Calculated properties

Formula; Symmetry; Method; Result
orthorhombic Rb3Np2S7; Cmmm, orthorhombic; HSE; calculated energy band gap 0.0 eV
C8H7CuF3N4O4S; Cc; r2SCAN+rVV10 shifted to the HSE06 gap; "n (λ = 589 nm, E at 45° to c) 1.63; refractive index n at 26° from [100] (λ = 589 nm) 1.65; refractive index n_b at 589 nm 1.71"
orthorhombic Sr2Cu3Ga5; Ibam, orthorhombic; r²SCAN; "principal component of the electric field gradient at the strontium site 2.21 ×10²¹ V/m²; η_Q(Sr) 0.12; magnitude of the Sr quadrupole coupling constant 16.3 MHz; position of the highest-frequency peak in the strontium NQR spectrum 2.72 MHz"
Mg3InGa; P21/m; r²SCAN; volume per atom 21 A^3/atom
Nb2Co3Zn; P63/mmc; r²SCAN; "Re ε_r at 633 nm wavelength 0.89; imaginary part of the dielectric function at 633 nm 32"
CsRbK2OI2; I4mm; r2SCAN + spin-orbit coupling; "VB spin splitting 0.00 meV; energy separation of the spin-split conduction bands 0.00 meV"
orthorhombic BaAg3Ga; Imma, orthorhombic; r²SCAN; "Re ε_r at 633 nm wavelength -6.5; imaginary part of the dielectric function at 633 nm 17"
monoclinic Cs2KTl3Cl6; C2/m, monoclinic; r2SCAN+rVV10; "Cs 5p electron count per atom (filled states) 5.9; occupied Cs 5p band center relative to the valence band maximum -6.70 eV; K 3p electron count per atom (filled states) 6.0; occupied K 3p band center relative to the valence band maximum -12.01 eV; Tl 6s electron count per atom (filled states) 1.9; occupied Tl 6s band center relative to the valence band maximum -3.20 eV"
hexagonal Sc2IrGa3; P6_3/mmc, hexagonal; r²SCAN; "ε_2 at 0.5 eV excluding the intraband (Drude) term 8.6; ε_2 at 0.75 eV excluding the intraband (Drude) term 35; ε_2 at 1 eV excluding the intraband (Drude) term 37; ε_2 at 1.25 eV excluding the intraband (Drude) term 30; ε_2 at 1.5 eV excluding the intraband (Drude) term 24; ε_2 at 2 eV excluding the intraband (Drude) term 21"
VRuP; P21/m; r²SCAN; "average Bader volume per V atom 10.0 Å^3; average Bader volume per Ru atom 15.1 Å^3; average Bader volume per P atom 14.7 Å^3"
monoclinic C12H8O2S; P2_1, monoclinic; r2SCAN+rVV10 shifted to the HSE06 gap; "lowest photon energy with direct absorption coefficient α_dir ≥ 1 μm⁻¹ 4.25 eV; calculated energy difference ΔE (absorption onset minus band gap) 0.22 eV; lowest photon energy with direct absorption coefficient α_dir ≥ 10 μm⁻¹ 4.97 eV; direct absorption coefficient at 589 nm 0.00 per μm; ideal PCE at 0.5 μm absorber thickness (direct transitions only) 0.0 %"
orthorhombic Pt3SnBi2; Cmcm, orthorhombic; r²SCAN; "ε_2 at 0.5 eV excluding the intraband (Drude) term 130; ε_2 at 0.75 eV excluding the intraband (Drude) term 84; ε_2 at 1 eV excluding the intraband (Drude) term 60; ε_2 at 1.25 eV excluding the intraband (Drude) term 41; ε_2 at 1.5 eV excluding the intraband (Drude) term 30; ε_2 at 2 eV excluding the intraband (Drude) term 18"
orthorhombic SrCaCuTe3; Cmcm, orthorhombic; r2SCAN+rVV10; "volume-normalised absorption cross-section of a small spherical particle in water over 400–700 nm 2.4 μm²/μm³; volume-normalised absorption cross-section of a small spherical particle in water over 700–1350 nm 16 μm²/μm³"
monoclinic Ta2PtSe4S2; C2/m, monoclinic; r2SCAN+rVV10; "ε_2 at 0.5 eV excluding the intraband (Drude) term 5.8; ε_2 at 0.75 eV excluding the intraband (Drude) term 5.9; ε_2 at 1 eV excluding the intraband (Drude) term 3.1; ε_2 at 1.25 eV excluding the intraband (Drude) term 2.7; ε_2 at 1.5 eV excluding the intraband (Drude) term 4.5; ε_2 at 2 eV excluding the intraband (Drude) term 4.8"
Sr2ZnBiN; P21/m; r2SCAN+rVV10; "elastic shear modulus 30.8 GPa; modulus of elasticity 76.1 GPa; Poisson ratio 0.24; ρ_calc 6.05 g/cm3; inverse volume compressibility 47.0 GPa; A^U 0.28"
hexagonal Hf4ZnGeC2; P-6m2, hexagonal; r²SCAN; "magnitude of the Ge quadrupole coupling constant 99.7 MHz; position of the highest-frequency peak in the germanium NQR spectrum 16.6 MHz; principal component of the electric field gradient at the carbon site 0.16 ×10²¹ V/m²; η_Q(C) 0.00"